Computed values

DFT-r2SCAN predicts that a neutral Sr vacancy in beta-Sr2SiO4 [P21/c] (site 4e at 0.31 0.16 0.08, Sr-rich) has a ΔE$_f$ without atomic relaxation of 10.51 eV and a change in total magnetic moment of 2 μB.
r2SCAN with HSE06 band edges gives a vacant Sn site (VSn) in Co$_3$InSnS$_2$ [No. 166] (in the growth limit that most favours this defect) an E$_{form}$ at the VBM (q = +1) of 2.30 eV, an E$_{form}$ at the VBM (q = 0) of 2.65 eV, an E$_{form}$ at the VBM (q = -1) of 3.05 eV, an E$_{form}$ at the VBM (q = -3) of 4.77 eV and an E$_{form}$ at the VBM (q = -4) of 5.68 eV.
DFT-HSE06 gives a (0001)-oriented surface of K$_2$Pb(OH)$_6$ [No. 148] (top layer 3 H, then 3 O, from the bulk band edges) an electron affinity of 2.53 eV.
DFT-HSE06 gives a disordered solid solution of Pb$_x$Mn$_{1-x}$S (x = 0.75) [No. 225] a calculated bandgap energy of 1.09 eV.
DFT-r2SCAN gives the (010) surface of Sr2PbO4 [Pbam] (ending in O over Sr, from the bulk band edges) an ionization potential (IP) of 4.58 eV.
DFT-r2SCAN predicts that a (100)-oriented surface of Mg$_3$CdO$_4$ [No. 31] (top layer O, then 2 Mg, from the bulk band edges) has an electron affinity of 3.45 eV.
DFT-r2SCAN predicts that a (001)-oriented surface of CaCuAuSi$_2$ [No. 119] (top layer half a plane of Ca, then Si) has an outward displacement of the outermost Ca atoms relative to the slab centre of -0.27 Å.
DFT-HSE06 gives Ge on C's site next to O on C's site in C [Fd-3m] a (−/2−) defect level above the top of the valence band of 4.51 eV and a (−/2−) defect level below the bottom of the conduction band of 0.80 eV.
DFT-r2SCAN predicts that the (101) face of tetragonal Mg$_2$SmH$_7$ [P4$_1$2$_1$2, #92] (outermost layer a half layer of H, subsurface MgH$_2$ (out of Mg$_2$H$_3$), Mg$_2$H$_2$ (out of Mg$_2$H$_3$) and Mg, from the bulk band edges) (remark: 4f levels left out) has an electron affinity of 2.04 eV.
r2SCAN with HSE06 band edges predicts that CaGa$_2$As$_2$ [No. 194] has a p-type doping limit above the VBM of -1.17 eV and a depth of the n-type pinning level below E$_C$ of 0.27 eV.
DFT-HSE06 predicts that Al on La's site next to a vacancy of O in hexagonal La2O3 [P-3m1] has a (2+/+) defect level above the top of the valence band of 3.82 eV, a (2+/+) defect level below the bottom of the conduction band of 1.48 eV, a (+/0) defect level above the top of the valence band of 4.39 eV, a (+/0) defect level below the bottom of the conduction band of 0.92 eV, a (0/−) defect level above the top of the valence band of 4.77 eV and a (0/−) defect level below the bottom of the conduction band of 0.53 eV.
r2SCAN+rVV10 gives a (100)-oriented surface of SiS$_2$ [No. 14] (top layer S, then S and Si) an outward displacement of the outermost S atoms relative to the slab centre of 0.03 Å.
DFT-HSE06 predicts that P vacancy in zinc-blende GaP [F-43m] (remark: v_P can rearrange into a lower defect) has a (3+/+) defect level above the top of the valence band of 0.17 eV, a (3+/+) defect level below the bottom of the conduction band of 2.07 eV, a (+/−) defect level above the top of the valence band of 1.15 eV and a (+/−) defect level below the bottom of the conduction band of 1.09 eV.
DFT-r2SCAN gives a dilute Mo solute in Ca3Ag8 [Im-3m] (remark: it replaces Ag) a solution energy at the solubility limit of 2.28 eV, a change in volume on solute incorporation of -2.2 Å³ per solute atom and a μ$_{solute}$ of 2.2 μB.
r2SCAN with HSE06 band edges predicts that substitutional C on the O site (CO) in NaNO [No. 14] (4e site (0.27, 0.55, 0.18), in equilibrium with the decomposition products of the host) has an E$_{form}$ at the VBM (q = +2) of 5.97 eV, an E$_{form}$ at the VBM (q = +1) of 6.27 eV, an E$_{form}$ at the VBM (q = 0) of 7.61 eV, an E$_{form}$ at the VBM (q = -1) of 11.38 eV and an E$_{form}$ at the VBM (q = -2) of 16.51 eV.
r2SCAN with HSE06 band edges predicts that a vacant Cu site (VCu) in Cu$_2$BeSiSe$_4$ [No. 121] (in the growth limit that most favours this defect) has an E$_{form}$ at the VBM (q = 0) of 0.59 eV and an E$_{form}$ at the VBM (q = -1) of 0.67 eV.
r2SCAN+U predicts that a (001)-oriented surface of ZrVO$_4$ [No. 13] (top layer O, then O and ZrV, from the bulk band edges) has an ionization potential (IP) of 6.31 eV.
DFT-r2SCAN predicts that a dilute In dopant in Mo$_2$C [No. 60] (remark: it replaces Mo; with a chemical potential of -0.08 eV for the replaced atom) has a ΔH$_{sol}$ (elemental solute reference) of 2.51 eV.
DFT-HSE06 gives a H interstitial (H$_\text{i}$) in hafnon (HfSiO$_4$) a (+/−) defect level above the top of the valence band of 4.69 eV and a (+/−) defect level below the bottom of the conduction band of 2.54 eV.
DFT-r2SCAN gives a neutral vacant Mg site (VMg) in Mg$_3$MoO$_6$ [No. 146] (under Mg-rich growth conditions, 3a site at x = 0, y = 0, z = 0) a ΔE$_f$ without atomic relaxation of 9.53 eV and a change in total magnetic moment of 2 μB.
DD-RSH-CAM predicts that Hf on Ba's site in BaHf(BO3)2 [R-3c] has a (2+/+) defect level above the top of the valence band of 5.39 eV, a (2+/+) defect level below the bottom of the conduction band of 3.29 eV, a (+/0) defect level above the top of the valence band of 6.24 eV, a (+/0) defect level below the bottom of the conduction band of 2.44 eV, a (0/−) defect level above the top of the valence band of 6.74 eV and a (0/−) defect level below the bottom of the conduction band of 1.94 eV.
DFT-r2SCAN predicts that FePS [No. 14] has a Fe–S nearest-neighbor distance of 2.18 Å and a P–S nearest-neighbor distance of 2.22 Å.
PBE0 gives Mg on Hf's site next to interstitial H in HfO2 [Pca21] a (−/3−) defect level above the top of the valence band of 4.91 eV.
r2SCAN with HSE06 band edges predicts that a Li-on-Si antisite defect (LiSi) in LiSi$_2$N$_3$ [No. 36] has a number of unpaired electrons in the -2 charge state of 1 and a number of unpaired electrons in the -3 charge state of 0.00.
r2SCAN+rVV10 gives HgInSBr [P3m1] a monolayer thickness between outermost atomic centers of 5.49 Å, a lattice strain on going from bulk to free-standing monolayer of -0.3 %, a bulk interlayer spacing of 8.53 Å and a closest atomic contact between neighboring layers of 3.78 Å.
r2SCAN+rVV10 with HSE06 band edges gives a vacant In site (VIn) in Ag$_2$In$_2$TeSe$_3$ [No. 5] (remark: further charges may be stable) a (+/−) defect level above the top of the valence band of 0.18 eV and a (+/−) defect level below the bottom of the conduction band of 0.75 eV.
DFT-HSE06 predicts that a (001)-oriented surface of olivine Tm$_2$ZnS$_4$ (top layer Zn, then half a plane of S, S and 4 Tm, from the bulk band edges) (remark: 4f levels left out) has an ionization potential (IP) of 6.67 eV.
r2SCAN+rVV10 with HSE06 band edges gives Mg on Tm's site in Na3Tm2InSe6 [C2/m] (in the growth that favours it most) (remark: further charges may be stable) an E$_{form}$ at the VBM (q = +1) of 0.66 eV, an E$_{form}$ at the VBM (q = 0) of 0.57 eV and an E$_{form}$ at the VBM (q = -1) of 0.93 eV.
DFT-HSE06 gives the C-Pt pair (C$_\text{i}$–Pt$_\text{Si}$) in diamond cubic Si [No. 227] (remark: Pt_Si–C_i can rearrange into a lower defect; shallow levels aren't counted) a most positive stable net charge of 1 e and a most negative thermodynamically stable charge state of -1 e.
r2SCAN+U predicts that the (110) face of MnCaP₂O₇ [P-1] (top layer 2 O, then Mn) has an occupied surface-state energy relative to the VBM of 0.32 eV and a mean of the two principal surface stresses (tension positive) of 1.4 N/m.
DFT-r2SCAN predicts that a dilute Cu dopant in LaNi$_2$Al$_3$ [No. 63] (remark: it replaces Ni) has a solution energy at the solubility limit of 0.13 eV and a change in volume on solute incorporation of 2.5 Å³ per solute atom.
r2SCAN+rVV10 with HSE06 band edges predicts that interstitial Cd (Cd$_\text{i}$) in HgCdS$_2$ [No. 33] (remark: further charges may be stable) has a (2+/+) defect level above the top of the valence band of 1.29 eV, a (2+/+) defect level below the bottom of the conduction band of 0.03 eV, a (+/0) defect level above the top of the valence band of 1.31 eV and a (+/0) defect level below the bottom of the conduction band of 0.01 eV.